Simulation summary

## ZnO (F-43m), +1.2% biaxial strain in the (001) plane
Tersoff (force field) results
strain energy per atom: 1.450 meV per atom
average in-plane stress (tensile positive): 1.484 GPa

## trigonal BeZn2S3 (P3m1, #156), ε_biax = +2% in the (10-10) plane
PET-OMat-S+D3(BJ) (machine-learned potential) results
strain energy per atom: 6.622 meV per atom
average in-plane stress (tensile positive): 2.979 GPa

## diamond (C), ε_biax = +1.6% in the (001) plane
PET-OMAD-S (machine-learned potential) results
strain energy per atom: 9.214 meV per atom
average in-plane stress (tensile positive): 16.39 GPa

## tetragonal Bi2O2Se (I4/mmm, #139), ε_biax = +2.25% in the (001) plane
PBE+D4 results
strain energy per atom: 11.25 meV per atom
average in-plane stress (tensile positive): 4.131 GPa

## hcp Zn (P63/mmc, #194), ε_biax = +3% in the (11-20) plane
PET-MAD-S 1.6 (machine-learned potential) results
remark: doubtful: it relaxed to a cell whose proportions differ from the given one's by over 8%
strain energy per atom: 11.72 meV per atom
average in-plane stress (tensile positive): 3.948 GPa

## 3R-AgInO2, ε_biax = +3% in the (0001) plane
CHGNet 0.3.0 (machine-learned potential) results
strain energy per atom: 11.86 meV per atom
average in-plane stress (tensile positive): 3.596 GPa

## wurtzite InN (P63mc, #186), under biaxial strain of +3.6% in the (0001) plane, other dimensions fixed
GFN1-xTB (tight binding) results
strain energy per atom: 22.61 meV per atom
average in-plane stress (tensile positive): 5.330 GPa

## zinc-blende GaAs (F-43m, #216), ε_biax = +4.5% in the (001) plane
GFN1-xTB (tight binding) results
strain energy per atom: 21.98 meV per atom
average in-plane stress (tensile positive): 3.091 GPa

## sphalerite-type CdTe, under uniaxial strain of +2.4% in the [110] direction
PBEsol+D3 results
strain energy per atom: 1.921 meV per atom
longitudinal stress in uniaxial tension (+) or compression (−): 0.772 GPa

## body-centered tetragonal In, under uniaxial strain of +1.2% in the [100] direction
MACE-MPA-0 (machine-learned potential) results
remark: doubtful
strain energy per atom: 0.096 meV per atom
longitudinal stress in uniaxial tension (+) or compression (−): 0.094 GPa

## cubic ZnSe, ε_biax = -1% in the (001) plane
Stillinger-Weber (force field) results
strain energy per atom: 1.291 meV per atom
average in-plane stress (tensile positive): -0.910 GPa

## Ni3Si (Pm-3m), -1.6% uniaxial strain along [111]
GFN1-xTB (tight binding) results
strain energy per atom: 0.382 meV per atom
longitudinal stress in uniaxial tension (+) or compression (−): -0.853 GPa

## wurtzite GaN (P63mc), -0.75% biaxial strain in the (0001) plane
DFT-PBEsol results
strain energy per atom: 1.814 meV per atom
average in-plane stress (tensile positive): -3.309 GPa

## tetragonal InAl2BN4 (P-42m, #111), under uniaxial strain of -1% in the [001] direction
PET-MAD-S 1.6 (machine-learned potential) results
strain energy per atom: 0.694 meV per atom
longitudinal stress in uniaxial tension (+) or compression (−): -2.139 GPa

## vacancy-ordered double perovskite Cs2SnCl6, ε_biax = -0.5% in the (001) plane
DFT-r2SCAN results
strain energy per atom: 0.200 meV per atom
average in-plane stress (tensile positive): -0.101 GPa

## trigonal SrMg2N2 (P-3m1, #164), ε_biax = +1.6% in the (0001) plane
PET-OMAD-S (machine-learned potential) results
strain energy per atom: 4.834 meV per atom
average in-plane stress (tensile positive): 3.343 GPa

## zinc-blende AlAs (F-43m, #216), under uniaxial strain of -0.5% in the [111] direction
GFN1-xTB (tight binding) results
strain energy per atom: 0.157 meV per atom
longitudinal stress in uniaxial tension (+) or compression (−): -0.481 GPa

## wurtzite SiGe, ε_biax = -0.8% in the (0001) plane
SevenNet-0 (machine-learned potential) results
strain energy per atom: 1.192 meV per atom
average in-plane stress (tensile positive): -1.093 GPa

## trigonal Zn2STe (P3m1, #156), under biaxial strain of +3% in the (0001) plane, other dimensions fixed
DFT-PBEsol results
strain energy per atom: 15.05 meV per atom
average in-plane stress (tensile positive): 3.647 GPa

## Ca3BN3 (P4/mmm), -3.6% biaxial strain in the (001) plane, other dimensions held
DFT-PBEsol results
strain energy per atom: 28.24 meV per atom
average in-plane stress (tensile positive): -9.640 GPa

## B1 YAs, ε_biax = -4.5% in the (001) plane
PET-OMat-S (machine-learned potential) results
strain energy per atom: 69.88 meV per atom
average in-plane stress (tensile positive): -11.26 GPa

## trigonal TiSiC2 (P3m1, #156), uniaxially strained by +2.25% along [11-20], zero transverse strain
DFT-r2SCAN results
strain energy per atom: 6.122 meV per atom
longitudinal stress in uniaxial tension (+) or compression (−): 7.481 GPa

## wurtzite ZnS (P63mc), +0.8% biaxial strain in the (0001) plane
PET-OMat-S (machine-learned potential) results
strain energy per atom: 1.220 meV per atom
average in-plane stress (tensile positive): 1.192 GPa

## tetragonal Ga3NP2 (I-4m2, #119), under biaxial strain of +1.5% in the (001) plane, other dimensions fixed
DFT-PBEsol results
strain energy per atom: 4.353 meV per atom